| Crystal | Case | Theory | Remark | Result |
|---|---|---|---|---|
| gas-phase ligand-exchange reaction TiH3Cl + SiH4 → TiH4 + SiH3Cl | - | CCSD(T)//ωB97X-D3(BJ) | not checked against measurements; the saddle lies below the separated products; its basis overbinds saddles with such heavy atoms, so the barrier is probably too low | singlet TS enthalpy relative to isolated reactants (T = 298 K) 89.0 kJ mol⁻¹ |
| gas-phase ligand exchange Pt(CH3)2(cod) + BCl3 → Pt(CH3)(cod)Cl + BCl2CH3 | cod: 1,5-cyclooctadiene | PBE0-D3(BJ)//ωB97X-D3(BJ) | not checked against measurements; a far lower saddle may exist | singlet TS enthalpy relative to isolated reactants (T = 298 K) 10.6 kJ mol⁻¹ |
| gas-phase proton-transfer reaction TaCl3I2 + HI → TaCl2I3 + HCl | - | r2SCAN-D4//ωB97X-D3(BJ) | the same calculation in ωB97M-V missed its lab check on activation energies | singlet TS enthalpy relative to isolated reactants (T = 298 K) 18.5 kJ mol⁻¹ |
| homogeneous gas reaction Ti(CH3)Cl3 + NH2 → Ti(CH2)Cl3 + NH3 (abstraction route) | - | CCSD(T)//ωB97X-D3(BJ) | the same calculation in ωB97M-V missed its lab check on activation energies; its basis overbinds saddles with such heavy atoms, so the barrier is probably too low | ΔH‡(298 K) relative to separated reactants on the doublet surface 28.7 kJ mol⁻¹ |
| gas-phase proton-transfer reaction ZrClI3 + HI → ZrI4 + HCl | - | PW6B95-D3(BJ)//ωB97X-D3(BJ) | the same calculation in ωB97M-V missed its lab check on activation energies | singlet TS enthalpy relative to isolated reactants (T = 298 K) 28.6 kJ mol⁻¹ |
| the gas-phase protolysis Ni(CH2CHCH2)Cp + PH3 → Ni(CH2CHCH2)(PH2) + CpH | - | ωB97M-V//ωB97X-D3(BJ) | this method missed its lab check on activation energies; the saddle lies below the separated products | singlet TS enthalpy relative to isolated reactants (T = 298 K) 102.8 kJ mol⁻¹ |
| gas-phase protolytic ligand exchange between WBr5 and (CH3)3CNH2 forming W((CH3)3CNH)Br4 and HBr | - | PBE0-D3(BJ)//ωB97X-D3(BJ) | the same calculation in ωB97M-V missed its lab check on activation energies; strong spin-orbit coupling is left out | ΔH‡(298 K) relative to separated reactants on the doublet surface 13.8 kJ mol⁻¹ |
| gas-phase protolytic ligand exchange between Al(CH3)2Cl and CH3C(O)OH forming Al(CH3C(O)O)(CH3)Cl and CH4 | - | PW6B95-D3(BJ)//ωB97X-D3(BJ) | the same calculation in ωB97M-V missed its lab check on activation energies | singlet TS enthalpy relative to isolated reactants (T = 298 K) -82.3 kJ mol⁻¹ |
| gas-phase ligand-exchange reaction Ga(CH3)3 + BBr3 → Ga(CH3)2Br + BBr2CH3 | - | PBE0-D3(BJ)//ωB97X-D3(BJ) | not checked against measurements | singlet TS enthalpy relative to isolated reactants (T = 298 K) 13.8 kJ mol⁻¹ |
| homogeneous gas reaction Al(C2H5)3 + Br → Al(C2H4)(C2H5)2 + HBr (abstraction by Br) | - | PBE0-D3(BJ)//ωB97X-D3(BJ) | the same calculation in ωB97M-V missed its lab check on activation energies; the saddle lies below the separated products | ΔH‡(298 K) relative to separated reactants on the doublet surface -31.4 kJ mol⁻¹ |
| the gas-phase silylation Nb(CH3)3Cl2 + Si2H6 → Nb(SiH3)(CH3)2Cl2 + SiH3CH3 | - | PW6B95-D3(BJ)//ωB97X-D3(BJ) | not checked against measurements | singlet TS enthalpy relative to isolated reactants (T = 298 K) 99.2 kJ mol⁻¹ |
| gas-phase oxidative addition CuCp + H2O → CuHCp(OH) | - | PBE0-D3(BJ)//ωB97X-D3(BJ) | the same calculation in ωB97M-V missed its lab check on activation energies | singlet TS enthalpy relative to isolated reactants (T = 298 K) 74.7 kJ mol⁻¹ |
| gas-phase ligand exchange WH2Cp2 + SiH3N(CH3)2 → WH(N(CH3)2)Cp2 + SiH4 | - | r2SCAN-D4//ωB97X-D3(BJ) | not checked against measurements; part of the path wasn't followed, so the barrier may be higher | singlet TS enthalpy relative to isolated reactants (T = 298 K) 217.1 kJ mol⁻¹ |
| gas-phase oxidative addition of N2H4 to Ir(CH2CHCH2)(CO)3 to form Ir(CH2CHCH2)(NH2)2(CO)3 | - | ωB97M-V//ωB97X-D3(BJ) | this method missed its lab check on activation energies | singlet TS enthalpy relative to isolated reactants (T = 298 K) 246.2 kJ mol⁻¹ |
| gas-phase reaction MoH2Cp2 + SiCl(OSiH3)3 → MoHCp2Cl + SiH(OSiH3)3 | second reactant: a molecular model of a chloride; surface modeled: silica | PW6B95-D3(BJ)//ωB97X-D3(BJ) | not checked against measurements | singlet TS enthalpy relative to isolated reactants (T = 298 K) 122.5 kJ mol⁻¹ |
| gas-phase protolytic ligand exchange between Ti(CH3)Cl3 and HN(CH3)2 forming Ti(N(CH3)2)(CH3)Cl2 and HCl | - | CCSD(T)//ωB97X-D3(BJ) | the same calculation in ωB97M-V missed its lab check on activation energies; its basis overbinds saddles with such heavy atoms, so the barrier is probably too low | singlet TS enthalpy relative to isolated reactants (T = 298 K) 50.8 kJ mol⁻¹ |
| gas-phase reaction Hf(MeCp)2(CH3)2 + Si(OH)2(OSiH3)2 → Hf(OSi(OH)(OSiH3)2)(MeCp)2(CH3) + CH4 | second reactant: a molecular model of a geminal silanol; surface modeled: silica | PW6B95-D3(BJ)//ωB97X-D3(BJ) | not checked against measurements | singlet TS enthalpy relative to isolated reactants (T = 298 K) -10.1 kJ mol⁻¹ |
| gas-phase proton-transfer reaction InClI2 + HI → InI3 + HCl | - | r2SCAN-D4//ωB97X-D3(BJ) | the same calculation in ωB97M-V missed its lab check on activation energies; the saddle lies below the separated products | singlet TS enthalpy relative to isolated reactants (T = 298 K) -29.4 kJ mol⁻¹ |
| gas-phase protolytic ligand exchange between HfF4 and CH3CH(CH3)OH forming Hf(CH3CH(CH3)O)F3 and HF | - | PBE0-D3(BJ)//ωB97X-D3(BJ) | the same calculation in ωB97M-V missed its lab check on activation energies; the saddle lies below the separated products | singlet TS enthalpy relative to isolated reactants (T = 298 K) -14.2 kJ mol⁻¹ |
| oxo-transfer reaction IrCl(CO)2 + N2O → IrOCl(CO)2 + N2 in the gas phase | - | r2SCAN-D4//ωB97X-D3(BJ) | the same calculation in ωB97M-V missed its lab check on activation energies; part of the path wasn't followed, so the barrier may be higher; strong spin-orbit coupling is left out; a far lower saddle may exist | singlet TS enthalpy relative to isolated reactants (T = 298 K) 80.9 kJ mol⁻¹ |
| gas-phase proton-transfer reaction HfI4 + H2O2 → Hf(OOH)I3 + HI | - | ωB97M-V//ωB97X-D3(BJ) | this method missed its lab check on activation energies | singlet TS enthalpy relative to isolated reactants (T = 298 K) -1.5 kJ mol⁻¹ |
| gas-phase oxidative addition of HI to Ir(CH2CHCH2)(CO)3 to form IrH(CH2CHCH2)I(CO)3 | - | PBE0-D3(BJ)//ωB97X-D3(BJ) | the same calculation in ωB97M-V missed its lab check on activation energies; part of the path wasn't followed, so the barrier may be higher | singlet TS enthalpy relative to isolated reactants (T = 298 K) 33.1 kJ mol⁻¹ |
| gas-phase proton-transfer reaction SiH2ClN(CH3)2 + HCl → SiHCl2N(CH3)2 + H2 | - | PBE0-D3(BJ)//ωB97X-D3(BJ) | the same calculation in ωB97M-V missed its lab check on activation energies | singlet TS enthalpy relative to isolated reactants (T = 298 K) 111.2 kJ mol⁻¹ |